DFT results

Compound; Space group; System; Method; Remark; Result; experimental value
Ba3 Mg1 O1; Pm-3m, #221; -; SOGGA; -; frequency of the lowest Γ-point optical mode (negative values denote imaginary frequencies) 45.60 cm^-1; -
Hg1 S6 Te2 Zn7; P3m1, #156; -; Stillinger-Weber (force field); -; mean atomic volume 22.8 Å^3/atom; -
barium zinc oxide (BaZnO2); Cmcm, #63; +3% biaxial strain in (010), no Poisson relaxation; N12-SX; -; calculated band gap 3.67 eV; -
monoclinic Ba2BiSbO6; -; -; GGA-PBEsol; -; "highest Gamma-point phonon wavenumber of the calculated cell 654.8 cm^-1; mixing energy relative to BaBiO3 and BaSbO3 in the P-1 structure -115.9 meV per atom"; -
Ca1 O3 Zn2; P63mc, #186; -; HSE; -; calculated minimum direct band gap 2.935 eV; -
rock-salt strontium monoxide; -; -; HSE12s; -; calculated minimum direct band gap 5.114 eV; smallest direct gap = 5.79 eV (NaCl type, single crystal, 2 K, direct gap at X point)
α-potassium acid fluoride; -; -; GGA-PBEsol; doubtful; directional harmonic mean hole mass ⟨1/mh*⟩⁻¹ 4.610 m_0; -
2H-ScCuO2; P63/mmc, #194; ε_[0001] = -2%, uniaxial; GGA-PBEsol; -; "E_strain 4.881 meV per atom; σ_uniaxial (tensile > 0) -6.159 GPa"; -
Al1 C2 Hf4 Se1; P-6m2, #187; -; PET-OMAD-S (machine-learned potential); -; mean atomic volume 15.9 Å^3/atom; -
ordered TaGe0.5Si1.5; C2, #5; -; r2SCAN+rVV10; -; D(E) averaged from about 0.2 eV below to about 0.2 eV above EF 0.248 states/eV per atom; -
Au1 Ca1; Cmcm, #63; -; HSE; -; calculated band gap 0.00 eV; -
B1 Ba1 S3; P1, #1; -; SevenNet-0 (machine-learned potential); -; "Hill-averaged shear modulus GH 7.61 GPa; E_VRH 20.28 GPa; Poisson's ratio (Voigt–Reuss–Hill average) 0.333; longitudinal acoustic velocity (polycrystalline average) 3.142 km s⁻¹; transverse wave speed cT in a polycrystalline solid 1.574 km s⁻¹; θD from the mean sound velocity 176.5 K"; -
Tl2In3Cl2Br3; Cm; -; BEEF-vdW; -; calculated band gap 2.15 eV; -
Cd1 Li2 Se3 Si1 Te1; Cm, #8; -; GGA-PBEsol; -; "average ε∞ 6.365; polarization-averaged long-wavelength refractive index 2.523"; -
BaIrGa2; R-3m; -; GGA-PBEsol; -; resistivity ρ at 300 K 35.6 μΩ cm; -
Cu1 F6 Mo1; R-3, #148; -; r²SCAN; doubtful: two programs disagree under PBEsol; lattice parameter a 4.999 Å; -
KNa4CuO2Se; P4/mmm; +3% uniaxial strain along [001], other dimensions held; GGA-PBEsol; -; "E_strain 4.579 meV per atom; σ_uniaxial (tensile > 0) 2.230 GPa"; -
Cr1 Hf2 Pd1; Fm-3m, #225; -; r²SCAN; -; frequency of the lowest Γ-point optical mode (negative values denote imaginary frequencies) 147.3 cm^-1; -
Cr2AlB; P63/mmc; -0.8% uniaxial strain along [11-20]; DFT-LDA; -; mean atomic volume 10.8 Å^3/atom; -
Ba4 S2 Se1 Te1; Pmmm, #47; ε_[001] = +0.5%, uniaxial; GGA-PBEsol; -; "E_strain 0.131 meV per atom; σ_uniaxial (tensile > 0) 0.239 GPa"; -
B4 Sc1 Y1; P6/mmm, #191; -; r²SCAN; -; mean atomic volume 11.1 Å^3/atom; -
HfNb2Mo; P4/mmm; +4.5% shear strain between [001] and [100]; GGA-PBEsol; -; frequency of the lowest Γ-point optical mode (negative values denote imaginary frequencies) 106.2 cm^-1; -
S1 Se2 Sn5 Te2; R3m, #160; at the lattice parameters of Ge5SSe2Te2; r²SCAN; -; D(E) averaged from about 0.2 eV below to about 0.2 eV above EF 0.142 states/eV per atom; -
Ir1 Mo1 Nb1 Ti1; F-43m, #216; -; WC; -; "D(E) averaged from about 0.2 eV below to about 0.2 eV above EF 0.655 states/eV per atom; ⟨vF⟩ 2.986 10⁵ m/s"; -